Calculated properties

We ran r2SCAN meta-GGA on CaHfS3 (space group Pnma) and found that its dominant Raman mode frequency is 241 cm⁻¹, its area percentage of the strongest Raman peak is 26, its scattering efficiency per unit path length and solid angle of the strongest Raman peak is 560 ×10⁻⁹ per cm per sr, its Raman scattering efficiency integrated over the whole spectrum is 2200 ×10⁻⁹ per cm per sr and its mean optical dielectric constant is 7.51.
We ran r2SCAN meta-GGA on Na$_{4}$MgSi$_{2}$Se$_{6}$ (space group C2, #5) and found that its dominant Raman mode frequency is 211 cm⁻¹, its area percentage of the strongest Raman peak is 54, its scattering efficiency per unit path length and solid angle of the strongest Raman peak is 650 ×10⁻⁹ per cm per sr, its Raman scattering efficiency integrated over the whole spectrum is 1200 ×10⁻⁹ per cm per sr and its mean optical dielectric constant is 4.70.
We ran r2SCAN meta-GGA on Sr4Al6O12S (space group I-43m) and found that its dominant Raman mode frequency is 109 cm⁻¹, its area percentage of the strongest Raman peak is 22, its scattering efficiency per unit path length and solid angle of the strongest Raman peak is 17 ×10⁻⁹ per cm per sr, its Raman scattering efficiency integrated over the whole spectrum is 77 ×10⁻⁹ per cm per sr and its mean optical dielectric constant is 2.68.
When Ba$_{2}$TiSi$_{2}$O$_{8}$ (space group P4bm, #100) is calculated with r2SCAN meta-GGA, the dominant Raman mode frequency is 865 cm⁻¹, the area percentage of the strongest Raman peak is 20, the scattering efficiency per unit path length and solid angle of the strongest Raman peak is 65 ×10⁻⁹ per cm per sr, the Raman scattering efficiency integrated over the whole spectrum is 320 ×10⁻⁹ per cm per sr and the mean optical dielectric constant is 3.16.